The reaction O-H* + Hf(OtBu)4 → O-Hf(OtBu)3* + tBuOH (Hf(OtBu)4 = tetrakis(tert-butoxo)hafnium) at a full inhibitor layer of acetic acid (bound by AcOH + OH* → C2H3O2* + H2O; 6.7 per nm²), less one molecule per cell, on amorphous HfO2 with 6.7 OH per nm² (1.19 nm² cell, gas at 10 Pa) was studied in transition-state theory on optB88-vdW//r2SCAN+rVV10 (remark: not checked against measurements; a higher saddle may lie on the way; a surface atom is drawn up, over an unknown barrier; an unconfirmed saddle; crowded by its periodic images; one patch of a glass that a learned potential made; with estimated vibrations), where its Arrhenius activation energy Ea with the adsorbed state as initial state, T = 250 °C equals 1.25 eV and its log k (base 10, k in s⁻¹) for the surface reaction from the adsorbed state at 250 °C equals 1.0.

Within ωB97M-V/SMD//B3LYP-D4, Ge-Si bond oxidation by H2O2 + H3O⁺ (aqueous, Ge(SiH3)(OH)2-SiH3 cluster as a model for SiGe) (microsolvated by 3 additional waters, 1 M etchant with its components preassociated, oxidation via a stepwise route) (remark: this method missed its lab check; ωB97M-V's barriers for Ge and SiGe are far above those from measured etch rates) is found to have a ΔG‡(25 °C, largest rise from reactants or any earlier minimum) of 82.9 kJ/mol and a log10 k (Eyring, per bond, k in s⁻¹, 25 °C, 1 M preassociated etchant) of -1.7.

the aqueous Si(OH)3-SiH3 + H2O reaction assisted by H3PO4 (Si–Si cleavage in a cluster model of silicon) (3 added explicit waters, c(etchant) = 1 mol/L, along the associative path) was studied in PBE0-D3(BJ)/SMD//B3LYP-D4 (remark: this method missed its lab check), where its ΔG‡(25 °C, largest rise from reactants or any earlier minimum) equals 97.7 kJ/mol and its per-bond log10 TST rate (rate in s⁻¹) for 1 M etchant at T = 25 °C equals -4.3.

a-InGaZnO4 containing one V_O (cooling rate = 3 K/ps) (electron chemical potential at the CBM, ½O2 as the reservoir) was studied in DD-PBE0 (remark: a learned potential made the glass; not checked against measurements), where its standard deviation over samples of the minimum E_form plus long-range migration barrier, charge state +2 equals 0.17 eV.

gaseous TaO2H⁺ (doublet, rearranged, cation of: hydridodioxotantalum) was studied in ωB97X-D3(BJ), where its most positive spin population of an individual oxygen atom from Hirshfeld analysis equals 0.00 and its Hirshfeld ρs(H) equals 0.00.

Within harmonic transition-state theory on optB88-vdW//rev-vdW-DF2, H elimination from cyclo[CH2CH2CH2CH2CH]* to give cyclo[CH2CH2CH2CHCH]* + H* on the Si-terminated (011) face of IrSi (b < a < c) (remark: the same calculation in rev-vdW-DF2 missed its lab check on barriers) is found to have a log10 kf(200 °C) in s⁻¹ of 3.1, a log10 kf(300 °C) in s⁻¹ of 4.8, a log10 kf(400 °C) in s⁻¹ of 6.0 and a 300 °C reverse rate constant per site at unit coverages, log10(k/s⁻¹) of 8.2.

Within PBEsol, the band of the bend of H bonded to Ge and Si (the higher in wavenumber of 2 such; one mode per cell) at the reacting site after the step SiH3* → SiH* + H2(g) (at two bonded surface atoms (Ge-SiH3 and Ge-H)) on Ge(110) slab with H atoms on the remaining surface sites (in-plane cell area of 1.4 nm²) (remark: the product may have lower forms) is found to have a harmonic wavenumber of 826 cm-1.

The reaction O-Sn(NMe2)3* → O-SnH(NMe2)2* + MeN=CH2 (β-hydride elimination; following O-H* + Sn(NMe2)4 → O-Sn(NMe2)3* + HNMe2; the grafted Sn is bonded to one O and one OH of the surface) on rutile SnO2(110), hydroxylated with 4.7 terminal OH/nm² and 4.7 bridging OH/nm² (A = 1.29 nm² per surface cell) was studied in r2SCAN+rVV10 (remark: other bonds change too; sensitive to the slab's thickness), where its zero point energy correction to the activation barrier from the path's start equals -0.16 eV and its zero-point energy correction to the reaction energy to the separated products equals -0.19 eV.

the gas-phase dissociative ionization e⁻ + GeMeI2 → GeI2⁺ + CH3 + 2 e⁻ was studied in ωB97M-V//ωB97X-D3(BJ) (remark: not checked against measurements), where its 0 K thermochemical threshold energy equals 10.40 eV.

R-stacked bilayer MoSe2 sliding from the AbA BcB to the AbA CaC configuration (stacking order: bottom → top, anions: uppercase) was studied in HSE06-D3(BJ) on r2SCAN+rVV10 geometries (remark: not checked against measurements), where its change in the vacuum-to-vacuum electric potential difference, top minus bottom equals 92.7 mV and its switchable 2D polarisation (half the magnitude of the change in vertical dipole per unit area) equals 0.411 pC/m.

Within r2SCAN+rVV10, the reaction O-Hf(C5H5)(NMe2)2* + OH → O-Hf(C5H5)(NMe2)(OH)* + NMe2 (ligand's substitution by a radical; following O-H* + HfCp(NMe2)3 → O-Hf(C5H5)(NMe2)2* + HNMe2; the grafted Hf is bonded to one O of the surface) on hydroxylated α-cristobalite SiO2(101) with 4.9 single silanols per nm² (A = 1.63 nm² per surface cell) (remark: not checked against measurements) is found to have a net reaction energy including product desorption, from separated reactants to separated products of -1.76 eV.

Ni incorporated on the Al sublattice (NiAl) in aluminium nitride was studied in DD-RSH-CAM, where its shortest Ni–N separation, defect charge +1 equals 1.88 angstrom, its off-center distance of the Ni dopant, charge state +1 equals 0.09 angstrom, its shortest Ni–N separation, defect charge 0 equals 1.92 angstrom, its off-center distance of the Ni dopant, charge state 0 equals 0.01 angstrom, its shortest Ni–N separation, defect charge -1 equals 2.03 angstrom and its off-center distance of the Ni dopant, charge state -1 equals 0.03 angstrom.